DFT results

In2CoNiSb2, (11-20) film, about 9 Å thick ({110} on the underlying cubic axes), with Cu for the outermost Co | DFT-PBEsol | density of states N(E) averaged over approximately EF ± 0.2 eV: 0.369 states/eV per atom
HfSeTe [Cm, no. 8], 2D sheet, 2 layers | vdW-DF-cx | density of states N(E) averaged over approximately EF ± 0.2 eV: 0.143 states/eV per atom
Zr5NbC6 [C2/m], (010) surface, 9.8 Å film | DFT-PBEsol | density of states N(E) averaged over approximately EF ± 0.2 eV: 0.389 states/eV per atom
TaW4Mo4, thin (100)-oriented layer, about 10 Å thick (on the ordered crystal's own axes) | DFT-PBEsol | density of states N(E) averaged over approximately EF ± 0.2 eV: 0.870 states/eV per atom
TiTaSb [I4/mmm, no. 139], (100) slab, 8.0 Å film | DFT (LDA) | density of states N(E) averaged over approximately EF ± 0.2 eV: 0.926 states/eV per atom
PtPdSi [Amm2, no. 38], (010) slab, 14.9 Å film | DFT-r2SCAN | density of states N(E) averaged over approximately EF ± 0.2 eV: 0.248 states/eV per atom
Ir2CoGe4, thin (110)-oriented layer, about 10 Å thick (on the ordered crystal's own axes), with Si for the outermost Ge | SG4 | density of states N(E) averaged over approximately EF ± 0.2 eV: 0.640 states/eV per atom
HfVS2Te2 [P2/m, no. 10], 2D sheet, 2 layers | DFT (LDA) | density of states N(E) averaged over approximately EF ± 0.2 eV: 0.679 states/eV per atom | DOS spin polarization near EF: 57.55 % | highest spin moment of any atom: 1.056 Bohr magnetons
Cu2NiAsS4 [I-42m], (100) surface, 5.2 Å film | HISS | density of states N(E) averaged over approximately EF ± 0.2 eV: 0.215 states/eV per atom
Cu2InSeS2 [Cc, no. 9], (010) slab, 11.6 Å film | DFT-PBEsol | density of states N(E) averaged over approximately EF ± 0.2 eV: 0.575 states/eV per atom
TaMoN [P4/nmm, no. 129], (101) slab, 11.4 Å film | MVS (remark: doubtful) | density of states N(E) averaged over approximately EF ± 0.2 eV: 0.447 states/eV per atom
Sc3BiTe2 [I4/mmm, no. 139], (001) slab, 8.8 Å film | DFT-r2SCAN | density of states N(E) averaged over approximately EF ± 0.2 eV: 0.588 states/eV per atom
copper disulfide (CuS2) [R-3m, no. 166], (11-20) slab, 12.7 Å film | DFT-HSE06 | density of states N(E) averaged over approximately EF ± 0.2 eV: 0.380 states/eV per atom
YMnSiN, thin (100)-oriented layer, about 7 Å thick (on the ordered crystal's own axes), with Fe for the outermost Mn | DFT-r2SCAN | density of states N(E) averaged over approximately EF ± 0.2 eV: 0.372 states/eV per atom | DOS spin polarization near EF: -25.90 % | highest spin moment of any atom: 2.214 Bohr magnetons
Zr3CoAl3Sn2 [P-62m] | DFT-HSE06 | density of states N(E) averaged over approximately EF ± 0.2 eV: 0.269 states/eV per atom | DOS spin polarization near EF: -11.33 % | highest spin moment of any atom: 1.461 Bohr magnetons
B2 ScPt [Pm-3m], (110) surface, 9.2 Å film | DFT-r2SCAN | density of states N(E) averaged over approximately EF ± 0.2 eV: 0.430 states/eV per atom
Nb2W3Mo4 [P-3m1, no. 164], (10-10) slab, 7.7 Å film | rev-vdW-DF2 | density of states N(E) averaged over approximately EF ± 0.2 eV: 0.861 states/eV per atom
AgInSn [F-43m], (110) surface, 4.7 Å film | DFT-HSE06 | density of states N(E) averaged over approximately EF ± 0.2 eV: 0.416 states/eV per atom
Ag2Cu5 [R-3m, no. 166], (10-11) slab, 11.5 Å film | r2SCAN+SOC | density of states N(E) averaged over approximately EF ± 0.2 eV: 0.295 states/eV per atom
Ba2Pt [R-3m], (11-20) surface, 9.0 Å film | DFT-HSE06 | density of states N(E) averaged over approximately EF ± 0.2 eV: 0.458 states/eV per atom
AuSn [P4/mmm], (110) surface, 9.7 Å film | DFT-PBEsol (remark: doubtful) | density of states N(E) averaged over approximately EF ± 0.2 eV: 0.394 states/eV per atom
Zr2Ag3 [I4/mmm], (110) surface, 4.7 Å film | HSE03 | density of states N(E) averaged over approximately EF ± 0.2 eV: 0.687 states/eV per atom
Sc3Ir2Ni [P4/mmm, no. 123], (101) slab, 12.0 Å film | r2SCAN-L | density of states N(E) averaged over approximately EF ± 0.2 eV: 0.449 states/eV per atom
HfFeIrGa [F-43m, no. 216], (110) slab, 4.3 Å film | MS0 | density of states N(E) averaged over approximately EF ± 0.2 eV: 0.665 states/eV per atom | DOS spin polarization near EF: -36.32 % | highest spin moment of any atom: 2.328 Bohr magnetons